EAM (force field) predicts that tetragonal MgPd6Au (space group P4/mmm) (+4.5% equibiaxial strain in (110), other strain components zero) has a strain energy of 55.22 meV atom⁻¹ and a mean in-plane normal stress in the tension-positive convention of 10.98 GPa. DFT (PBEsol) predicts that monoclinic MgCd4Zn3O8 (space group Pm) (-2.4% uniaxial strain parallel to [001]) has a strain energy of 1.949 meV atom⁻¹ and a uniaxial stress (tension positive) of -1.750 GPa. PET-OMat-S (machine-learned potential) gives orthorhombic Fe3NiB2 (space group Cmcm) (+2% equibiaxial strain in (001), other strain components zero) a strain energy of 11.48 meV atom⁻¹ and a mean in-plane normal stress in the tension-positive convention of 9.661 GPa. BLYP gives a sheet of PbBr2 (+2.4% biaxial strain in its plane) a strain energy of 4.771 meV atom⁻¹ and an avg. in-plane σ2D (tension > 0) of 0.443 N/m. PET-OMAD-S (machine-learned potential) gives Au2Na (space group Fd-3m) (+1.5% uniaxial strain along [110], other dimensions held) a strain energy of 1.647 meV atom⁻¹ and a uniaxial stress (tension positive) of 1.764 GPa. MACE-MPA-0 (machine-learned potential) gives orthorhombic Pb2ZrTiO6 (space group Pmm2) ((001) in-plane biaxial strain of -0.5%) (remark: doubtful: it relaxed to a cell whose proportions differ from the given one's by over 8%) a strain energy of 0.138 meV atom⁻¹ and a mean in-plane normal stress in the tension-positive convention of -0.290 GPa. DFT (PBEsol) gives a 2D form of GaSe (strained +1.6% along both in-plane axes) a strain energy of 4.016 meV atom⁻¹ and an avg. in-plane σ2D (tension > 0) of 1.401 N/m. DFT (PBE) predicts that In2AsSb (space group R3m) (+2% uniaxial strain along [1-100], other dimensions held) has a strain energy of 2.742 meV atom⁻¹ and a uniaxial stress (tension positive) of 1.346 GPa.